Simulation summary

We ran r²SCAN on Ba2Ag3In4Al in P-4m2 and found that its real part ε1 of the complex permittivity for 633 nm light is -9.7 and its imaginary part of the dielectric function at 633 nm is 14.

We ran r²SCAN on NiPdB in Fdd2 and found that its reflectance (λ = 450 nm) is 47 %, its reflectance (λ = 550 nm) is 50 %, its reflectance (λ = 633 nm) is 54 % and its reflectance (λ = 650 nm) is 55 %.

We ran r²SCAN+rVV10 on Fr₂LiH₃ in Cmcm, orthorhombic and found that its electron effective mass is 0.66 m_e.

When PaBe₁₃ in Fm3̄c, cubic is calculated with r²SCAN, the elastic stiffness constant C11 is 313 GPa, the elastic stiffness constant C12 is 33.3 GPa and the elastic stiffness constant C44 is 132 GPa.

When SrLaAgSe₃ in Cmcm, orthorhombic is calculated with HSE, the calculated smallest direct gap is 2.56 eV and the calculated band gap with SOC is 2.22 eV.

When Sr₄PdAu in C2/c, monoclinic is calculated with r²SCAN+rVV10, the Sr–Pd nearest-neighbor distance is 2.98 Å and the Sr–Au nearest-neighbor distance is 3.05 Å.

We ran r²SCAN+rVV10 on ordered Ba₀.₂Sr₀.₈Te in I4/mmm, tetragonal and found that its shear modulus μ is 22.0 GPa, its elastic modulus is 54.6 GPa, its Poisson's coefficient ν is 0.24, its volumetric mass density is 4.87 g/cm^3, its bulk modulus of elasticity is 35.5 GPa and its universal anisotropy factor AU is 1.1.

We ran r²SCAN on LaAu3 in Fm-3m and found that its n(La 5d) per atom summed over filled states is 2.3, its barycentre of the filled part of the La 5d band referenced to the Fermi energy is -3.37 eV, its n(La 4f) per atom summed over filled states is 0.2, its barycentre of the filled part of the La 4f band referenced to the Fermi energy is -2.93 eV, its n(Au 5d) per atom summed over filled states is 9.7 and its barycentre of the filled part of the Au 5d band referenced to the Fermi energy is -4.44 eV.

When Dy₂Ni₃B₆ in Cmmm, orthorhombic is calculated with r²SCAN, the atomic volume is 10 Å³ per atom.

We ran r²SCAN+rVV10 on Fr2Ga2As2O in C2/m and found that its electron effective mass is 0.29 m_e.

We ran r²SCAN on YMnSi in P4/nmm and found that its n(Y 4d) per atom summed over filled states is 2.2, its barycentre of the filled part of the Y 4d band referenced to the Fermi energy is -2.11 eV, its n(Mn 3d) per atom summed over filled states is 5.6, its barycentre of the filled part of the Mn 3d band referenced to the Fermi energy is -3.22 eV, its n(Si 3p) per atom summed over filled states is 3.4 and its barycentre of the filled part of the Si 3p band referenced to the Fermi energy is -2.77 eV.

When YSc₂InN in P4/mmm, tetragonal is calculated with r²SCAN, the atomic volume is 19 Å³ per atom.

We ran r²SCAN on RuSbTe in Pmn2₁, orthorhombic and found that its n(Ru 4d) per atom summed over filled states is 7.6, its barycentre of the filled part of the Ru 4d band referenced to the Fermi energy is -2.19 eV, its n(Sb 5s) per atom summed over filled states is 1.7, its barycentre of the filled part of the Sb 5s band referenced to the Fermi energy is -9.35 eV, its n(Sb 5p) per atom summed over filled states is 3.1 and its barycentre of the filled part of the Sb 5p band referenced to the Fermi energy is -3.16 eV.

When PtCu₄Au₂ in I4/mmm, tetragonal is calculated with r²SCAN, the plasma energy ħω_p is 5.77 eV, the RMS Fermi velocity is 7.86 ×10⁵ m/s, the ρ·λ is 12.3 ×10⁻¹⁶ Ω m², the minimum plasma energy ħω_p is 5.63 eV, the max. plasma freq. is 6.03 eV and the ρ0λ along the best axis is 11.0 ×10⁻¹⁶ Ω m².

When C₂₆H₄₀FeN₂O₂ in P1̄, triclinic is calculated with r²SCAN+rVV10, the principal component of the electric field gradient at the oxygen site is -14.8 ×10²¹ V/m², the oxygen electric field gradient (EFG) asymmetry parameter is 0.29, the O quadrupolar coupling constant CQ (absolute value) is 9.13 MHz and the max. NQR freq. (O) is 2.70 MHz.

When PdAuTe₄ in C2/m, monoclinic is calculated with r²SCAN+rVV10, the plasma energy ħω_p is 5.23 eV, the RMS Fermi velocity is 7.92 ×10⁵ m/s, the ρ·λ is 15.5 ×10⁻¹⁶ Ω m², the minimum plasma energy ħω_p is 3.60 eV, the max. plasma freq. is 5.97 eV and the ρ0λ along the best axis is 12.5 ×10⁻¹⁶ Ω m².

When Nb5Mo4 in I4/mmm is calculated with r²SCAN, the Nb 4d projected DOS at the Fermi level (states/eV per Nb atom) is 0.58 and the Mo 4d projected DOS at the Fermi level (states/eV per Mo atom) is 0.41.

When La₂AuGa in Amm2, orthorhombic is calculated with r²SCAN, the L* is 80, the a* value is -2, the CIELAB b* (+ yellow, − blue) is 5 and the CIELAB chroma C* is 5.

When K₃LiCu₂F₉ in P3̄m1, trigonal is calculated with r²SCAN, the Cu quadrupolar coupling constant CQ (absolute value) is 72.1 MHz and the max. NQR freq. (Cu) is 36.0 MHz.

We ran r²SCAN+rVV10 on Au₂CdAt₄ in I4̄2m, tetragonal and found that its E_hull is 151 meV/atom, its volumetric mass density is 8.40 g/cm^3, its formation energy with SOC is 0.018 eV atom⁻¹ and its DOS(EF) (with SOC) is 0.01 per eV per atom.

We ran r²SCAN on Sc2CoIr in Fm-3m and found that its elastic stiffness constant C11 is 233 GPa, its elastic stiffness constant C12 is 91.5 GPa and its elastic stiffness constant C44 is 72.0 GPa.

When RhI₂Br in C2/m, monoclinic is calculated with r²SCAN+rVV10, the atomic volume is 31 Å³ per atom.

We ran r²SCAN+rVV10 on Cs₂TlInCl₄ in P2/m, monoclinic and found that its In–Cl nearest-neighbor distance is 3.21 Å, its Tl–Cl nearest-neighbor distance is 3.22 Å and its Cs–Cl nearest-neighbor distance is 3.42 Å.

We ran r²SCAN+rVV10 on NaCuZn₂Cl₆ in C2/c, monoclinic and found that its energy separation between the two highest valence bands is 0.00 eV.